Calculated properties

Calculations on ordered Si$_{0.5}$Ge$_{0.5}$ (Ama2) ([100] axis strained uniaxially by -1.6%) with PET-MAD-S 1.6 (machine-learned potential) yield a minimum optical phonon frequency ω$_{min}$ at the Γ point (imaginary modes negative) of 76.02 cm⁻¹. Calculations on ordered Ba$_{0.5}$Ca$_{0.5}$CdSi (Pmm2) with PET-MAD-S 1.6 (machine-learned potential) yield a minimum optical phonon frequency ω$_{min}$ at the Γ point (imaginary modes negative) of 60.71 cm⁻¹. With PET-OMat-S (machine-learned potential), we obtain for NaAg$_{2}$PS$_{4}$ (I-42m) a minimum optical phonon frequency ω$_{min}$ at the Γ point (imaginary modes negative) of 24.51 cm⁻¹. Calculations on Al2YLuO6 (R32) with SevenNet-l3i5 (machine-learned potential) yield a minimum optical phonon frequency ω$_{min}$ at the Γ point (imaginary modes negative) of -87.05 cm⁻¹. Calculations on Zr2TiVSi4 (Pmmm) with PET-MAD-S 1.6 (machine-learned potential) yield a minimum optical phonon frequency ω$_{min}$ at the Γ point (imaginary modes negative) of -106.4 cm⁻¹. Calculations on FeNi$_{2}$ (I4/mmm) with r²SCAN yield a minimum optical phonon frequency ω$_{min}$ at the Γ point (imaginary modes negative) of 183.4 cm⁻¹. With GFN1-xTB (tight binding), we obtain for SnGeSi$_{4}$ (P3m1) ([1-100] axis strained uniaxially by +1.5%) a minimum optical phonon frequency ω$_{min}$ at the Γ point (imaginary modes negative) of 42.69 cm⁻¹. With GFN1-xTB (tight binding), we obtain for SnPbSi14 (P-42m) (on the lattice of SnGeSi14) a minimum optical phonon frequency ω$_{min}$ at the Γ point (imaginary modes negative) of 45.23 cm⁻¹. Calculations on ordered InP$_{0.25}$As$_{0.5}$Sb$_{0.25}$ (Pm) with PET-MAD-S 1.6 (machine-learned potential) yield a minimum optical phonon frequency ω$_{min}$ at the Γ point (imaginary modes negative) of 45.54 cm⁻¹. Calculations on Pt$_{2}$Al$_{3}$ (P-3m1) ((0001) plane strained biaxially by -0.8%) with MEAM (force field) yield a minimum optical phonon frequency ω$_{min}$ at the Γ point (imaginary modes negative) of 141.7 cm⁻¹. With WC, we obtain for ordered HgS$_{0.5}$Se$_{0.5}$ (P3m1) ((0001) plane strained biaxially by -3%) a minimum optical phonon frequency ω$_{min}$ at the Γ point (imaginary modes negative) of 13.31 cm⁻¹. Experimentally, unstrained ThO2 (Fm-3m) has an electronic permittivity of 4.3 (square of refractive index above lattice frequencies). Experimentally, unstrained ThO2 (thorianite, Fm-3m) has a refractive index of 2.2 (at 589 nm). Calculations on fluorite ThO$_{2}$ ((001) plane strained biaxially by -1%) with GGA-PBEsol yield a minimum optical phonon frequency ω$_{min}$ at the Γ point (imaginary modes negative) of 293.9 cm⁻¹, an average ε$_{∞}$ of 4.891, a polarization-averaged long-wavelength refractive index of 2.212 and a n$_{e}$ − n$_{o}$ of 0.019. Calculations on CdI2-type HfSe$_{2}$ with LDA yield a minimum optical phonon frequency ω$_{min}$ at the Γ point (imaginary modes negative) of 95.80 cm⁻¹. As measured, PbZrO3 (Pbam) has an electronic permittivity of 4.8 and a refractive index of 2.18 (at 589 nm, middle principal value). With GGA-PBE, we obtain for cubic perovskite PbZrO$_{3}$ a minimum optical phonon frequency ω$_{min}$ at the Γ point (imaginary modes negative) of -124.2 cm⁻¹, an average ε$_{∞}$ of 6.791, a polarization-averaged long-wavelength refractive index of 2.606 and a n$_{e}$ − n$_{o}$ of 0.000. Calculations on ordered Hg$_{0.5}$Zn$_{0.5}$Se (P3m1) ([0001] axis strained uniaxially by +2%) with SevenNet-l3i5 (machine-learned potential) yield a minimum optical phonon frequency ω$_{min}$ at the Γ point (imaginary modes negative) of 34.98 cm⁻¹. Calculations on HfTiN2 (P4/mmm) (on the lattice of HfZrN2) with GGA-PBE yield a minimum optical phonon frequency ω$_{min}$ at the Γ point (imaginary modes negative) of 161.7 cm⁻¹. With r²SCAN, we obtain for Cd3SSeTe (P3m1, trigonal) (biaxial ε∥ = -1.5%, (0001) plane) a minimum optical phonon frequency ω$_{min}$ at the Γ point (imaginary modes negative) of 26.00 cm⁻¹. Calculations on PtCoSi4 (P4/mmm) with SevenNet-l3i5 (machine-learned potential) yield a minimum optical phonon frequency ω$_{min}$ at the Γ point (imaginary modes negative) of 114.0 cm⁻¹. Calculations on LiAu$_{2}$ (P-3m1) ((0001) plane strained biaxially by +1.2%) with SevenNet-l3i5 (machine-learned potential) yield a minimum optical phonon frequency ω$_{min}$ at the Γ point (imaginary modes negative) of 43.35 cm⁻¹. With MACE-MPA-0 (machine-learned potential), we obtain for Pb$_{2}$FeTaO$_{6}$ (P4/mmm) (remark: not the ground state) a minimum optical phonon frequency ω$_{min}$ at the Γ point (imaginary modes negative) of -110.0 cm⁻¹. With MACE-MPA-0 (machine-learned potential), we obtain for LaYTi$_{2}$O$_{6}$ (P4/mmm) a minimum optical phonon frequency ω$_{min}$ at the Γ point (imaginary modes negative) of -125.9 cm⁻¹. With GGA-PBE, we obtain for CO$_{2}$ (R32) a minimum optical phonon frequency ω$_{min}$ at the Γ point (imaginary modes negative) of -229.2 cm⁻¹. Calculations on ordered Ga$_{0.5}$Al$_{0.5}$As (P3m1) ((0001) plane strained biaxially by -0.8%) with PBE+D3(BJ) yield a minimum optical phonon frequency ω$_{min}$ at the Γ point (imaginary modes negative) of 60.68 cm⁻¹. With PET-OMAD-S (machine-learned potential), we obtain for Ta$_{6}$VC$_{7}$ (Immm) a minimum optical phonon frequency ω$_{min}$ at the Γ point (imaginary modes negative) of 66.36 cm⁻¹. With PET-OMAD-S+D3(BJ) (machine-learned potential), we obtain for WMoS2Se2 (P-6m2) (-0.5% biaxial strain in the (0001) plane) a minimum optical phonon frequency ω$_{min}$ at the Γ point (imaginary modes negative) of 36.78 cm⁻¹. Calculations on CdPbPF (P-6m2) with PET-MAD-S 1.6 (machine-learned potential) yield a minimum optical phonon frequency ω$_{min}$ at the Γ point (imaginary modes negative) of -76.32 cm⁻¹. With MACE-MPA-0 (machine-learned potential), we obtain for ordered CdS$_{0.75}$Se$_{0.25}$ (Pmm2) ((001) plane strained biaxially by +0.8%) a minimum optical phonon frequency ω$_{min}$ at the Γ point (imaginary modes negative) of 38.73 cm⁻¹. Calculations on anti-K2NiF4-type Sr$_{4}$P$_{2}$O with r²SCAN yield a minimum optical phonon frequency ω$_{min}$ at the Γ point (imaginary modes negative) of 56.52 cm⁻¹. Calculations on BiGaO$_{3}$ (P6$_{3}$/mmc) with GGA-PBE yield a minimum optical phonon frequency ω$_{min}$ at the Γ point (imaginary modes negative) of 47.16 cm⁻¹, an average ε$_{∞}$ of 5.962 and a polarization-averaged long-wavelength refractive index of 2.442. With GGA-PBEsol, we obtain for chalcopyrite MgSiN$_{2}$ ([110] axis strained uniaxially by +3%) a minimum optical phonon frequency ω$_{min}$ at the Γ point (imaginary modes negative) of 272.1 cm⁻¹. With PET-OMat-S+D3(BJ) (machine-learned potential), we obtain for Bi3Te2Se (P-3m1) a minimum optical phonon frequency ω$_{min}$ at the Γ point (imaginary modes negative) of 19.51 cm⁻¹. With MACE-MPA-0 (machine-learned potential), we obtain for Ca4As2Se (P-6m2) a minimum optical phonon frequency ω$_{min}$ at the Γ point (imaginary modes negative) of 59.06 cm⁻¹.